HSE06 gives rhombohedral Cs2Rb2KCuSb2 (R-3m) (-1% biaxial strain in the (10-10) plane) a calculated band gap of 1.4 eV.
r²SCAN gives cubic Hf6SnSi (Pm-3) a calculated band gap of 0.0 eV.
HSE06+D3(BJ) predicts that rhombohedral ScInSe3 (R3m) (on the lattice of YInSe3) has a calculated band gap of 1.5 eV.
HSE06 gives ScAl2Ga2N5 (I-4m2) (Imm2 order with 0% unlike pairs) a calculated band gap of 3.7 eV.
LDA gives orthorhombic C2H6Cl5TaTe (Cmc21) a calculated band gap of 1.8 eV.
HSE06 predicts that rhombohedral NaLuSe2 (R-3m) (on the lattice of NaGdSe2) has a calculated band gap of 3.1 eV.
PBEsol predicts that cubic Pb4Po3Te (Pm-3m) has a calculated band gap of 0.2 eV.
HSE06 predicts that rhombohedral MgCd4S4Te (R3m) (+1.2% uniaxial strain along [0001]) has a calculated band gap of 0.8 eV.
rVV10 gives C6H18Cr2N12 (R-3) (at 2 GPa) a calculated band gap of 1.6 eV.
HSE06 gives orthorhombic In2Al3As3Sb2 (Imm2) (+0.5% biaxial strain in the (001) plane) a calculated band gap of 1.0 eV.
HSE06 predicts that trigonal PbCd2Te3 (P3m1) has a calculated band gap of 1.5 eV.
WC gives orthorhombic Mg2SbAs3 (Cmc21) (at 2 GPa) a calculated band gap of 0.6 eV.
HSE06 predicts that Ca3YPt4 (I4/mmm) has a calculated band gap of 0.0 eV.
r2SCAN-L predicts that rhombohedral In2Ga2AsSb3 (R-3m) (-2.25% uniaxial strain along [0001], other dimensions held) has a calculated band gap of 0.0 eV.
r2SCANh gives tetragonal LiLuO2 (I41/amd) (+0.75% biaxial strain in the (110) plane) a calculated band gap of 5.5 eV.
HSE06 predicts that monoclinic Mg4NiPtS8 (C2/m) (+0.8% uniaxial strain along [100]) has a calculated band gap of 0.0 eV.